First-principles data

Compound & Symmetry & Theory & Result \\
\hline
Mg$_2$HfO$_4$ & No. 227 & r2SCAN & electric field gradient V$_{zz}$ at Mg -0.21 ×10²¹ V/m²; asymmetry parameter η of the Mg EFG tensor 0.00; magnitude of the Mg quadrupole coupling constant 0.993 MHz; highest NQR transition frequency for Mg 0.298 MHz; electric field gradient V$_{zz}$ at Hf 0.00 ×10²¹ V/m²; electric field gradient V$_{zz}$ at O 0.53 ×10²¹ V/m² \\
Ca3Ga2Si3O12 & Ia-3d & r2SCAN & ⟨V$_{Bader}$⟩(Ca) 10.9 Å^3; ⟨V$_{Bader}$⟩(Ga) 6.8 Å^3; ⟨V$_{Bader}$⟩(Si) 2.9 Å^3; ⟨V$_{Bader}$⟩(O) 13.3 Å^3 \\